one Ar atom on free-standing monolayer 1H-MoS2 with one Mo vacancy was studied in HSE06-D3(BJ) on r2SCAN+rVV10 geometries (remark: r2SCAN+rVV10 missed its lab check on the few such cases measured; a lower site may be missing; partly strain, at r2SCAN+rVV10's lattice constant), where its activation energy for permeation from the physisorbed state equals 3.85 eV. one H2O molecule interacting with a free-standing graphene sheet with a naphthalene-shaped ten-atom vacancy whose 8 edge atoms are each bonded to one H atom was studied in rev-vdW-DF2 on r2SCAN+rVV10 geometries (remark: r2SCAN+rVV10 missed its lab check on the few such cases measured; partly strain, at r2SCAN+rVV10's lattice constant), where its activation energy for permeation from the physisorbed state equals 0.254 eV.